Calculated properties

CdSbTl$_{2}$ [#129] by r²SCAN → heat of formation 0.00 eV/atom
Br$_{7}$In$_{3}$S [#156] by HSE06 → calculated minimum direct band gap 3.31 eV
MS2-lithium monoboride by r²SCAN+rVV10 → heat of formation -0.18 eV/atom
CsF$_{3}$O$_{2}$W [#74] by r²SCAN → high-frequency dielectric constant 2.43, frequency of the softest optical mode at the Brillouin-zone center -41 cm-1, maximum zone-center phonon frequency with LO-TO splitting 1023 cm-1
GeLaPd [#62] by a learned potential, at 300 K with vibrations, on a structure that the potential relaxed and DFT didn't → volume at 300 K from a machine-learned potential including vibrational effects 21.62 Å3/atom
AcBiPb$_{2}$ [#123] by r²SCAN → net magnetic moment μ 0.00 μB/atom
Cl$_{3}$LuY [#12] by r²SCAN+rVV10 → heat of formation -2.18 eV/atom
La$_{4}$ReRuU [#9] by r²SCAN (remark: the magnetic order is undecided) → maximum local magnetic moment 0.98 Bohr magnetons, saturation magnetization 0.00 T, absolute value of the spin polarization at E$_{F}$ 0.0 %, energy by which FM order is favored over the best competing order -1.2 meV per magnetic atom
α-diplatinum silicide by r²SCAN → calculated density 14.94 g/cm3, electronic density of states at the Fermi level N(E$_{F}$) 0.24 per eV per atom; vs lab value: density = 15.196 g/cm³ (α, ZrH2 type, at 34 at.% Si, X-ray density)
Li$_{2}$SO$_{4}$·H$_{2}$O [#4] by r²SCAN → calculated density 2.08 g/cm3, energy relative to competing phases -2 meV per atom, cohesive energy of the solid 4.24 eV/atom; vs lab value: density = 2052 kg/m³ (monoclinic, class 2, single crystal, 298 K)
LaSiTc [#129] by anisotropic Eliashberg theory in PBEsol → superconducting critical temperature T$_{c}$ (anisotropic Migdal–Eliashberg) 0.7 K
SSiTe [#9] by HSE06 → calculated E$_{g}$ 2.44 eV